According to HSE06 on r²SCAN geometries, an O atom (bonded to 1 In and 2 Ga; 3.79 Å from the defect) at an O vacancy holding one H (charge -1; as H on metal; the missing O was bonded to 3 Ga; nearest metals Ga at 1.6 Å, Ga at 1.8 Å, Ga at 2.1 Å, Ga at 3.4 Å and Ga at 3.6 Å) in a-InGaZnO (In:Ga:Zn = 1:3:2) (remark: such values missed their lab check; a learned potential made the glass; metals trap two of the electrons, and in HSE06 such forms are almost never as stable as charge +1) has a ¹⁷O C_Q of -3.62 MHz.